CuCrTe2 in R-3m, 8 GPa | DFT (PBEsol) | change in volume -20.13 %
HfSnSe2Te2 in P3m1, on the lattice of HfTiSe2Te2 | MGGAC | density of states within about 0.4 eV of the Fermi level 0.208 states/eV per atom
LaSeF in P63/mmc, (0001)-plane biaxial strain: -1% | DFT (PBEsol) | energy relative to the unstrained cell 3.036 meV/atom | mean in-plane stress, positive in tension -2.271 GPa
YCu2O4 in I41/a | r2SCAN meta-GGA | magnetic moment 0.14 μB per atom